First-principles data

According to r2SCAN + spin-orbit coupling, Mn₂CoRh (Imm2) has a magnetocrystalline anisotropy energy per unit volume of 0.93 MJ/m³ and a magnetocrystalline anisotropy energy of 0.10 meV per magnetic atom.
At the r2SCAN+rVV10 level, the 197Au Mössbauer spectrum of RbAuThTe3 (Cmcm) shows an electric quadrupole splitting at the gold nucleus of -0.45 mm/s, a V_zz(Au) of -4.25 ×10²¹ V/m² and an asymmetry parameter η of the Au EFG tensor of 0.17.
According to r2SCAN with HSE06 band edges, titanium-site manganese (Mn_Ti) in Ti₃O₃N₂ (Cm) (Wyckoff position 2a at (0.73, 0, 0.89), chemical potentials set by the host's decomposition phases) (remark: further charges may be stable) has a formation energy for E_F in the middle of the band gap of 1.02 eV.
At the r2SCAN+U level, MgMn₂SnO₆ (R3) shows a single-axis rms displacement u_rms (Mg, 298 K) of 0.073 angstrom, a single-axis rms displacement u_rms (Mn, 298 K) of 0.064 angstrom, a single-axis rms displacement u_rms (Sn, 298 K) of 0.058 angstrom and a single-axis rms displacement u_rms (O, 298 K) of 0.073 angstrom.
At the DFT-r2SCAN level, Cu₈AuZn₄ (Pmm2) shows a V_zz(Au) of 21.7 ×10²¹ V/m², an asymmetry parameter η of the Au EFG tensor of 0.02, a magnitude of the Au quadrupole coupling constant of 287 MHz and a highest Au NQR frequency of 143 MHz.
At the r2SCAN + spin-orbit coupling level, FeRh5Ir2 (I4/mmm) shows an orbital moment μ_L of Fe for spins parallel to [0 1 0.13] of 0.056 μB, an orbital moment μ_L of Ir for spins parallel to [0 1 0.13] of 0.008 μB, an orbital moment per Fe atom (M ∥ a) of 0.047 μB and an orbital moment per Ir atom (M ∥ a) of 0.002 μB.
At the r2SCAN+rVV10 with HSE06 band edges level, PbS(100) on a hexagonal MoTe₂(0001) substrate (remark: this method missed its lab check) shows a conduction band offset E_c(film) − E_c(substrate) of -0.33 eV.
At the DFT-r2SCAN level, Lu3Ru2Hg (P4/mmm) shows a V_zz(Hg) of -10.1 ×10²¹ V/m² and an asymmetry parameter η of the Hg EFG tensor of 0.00.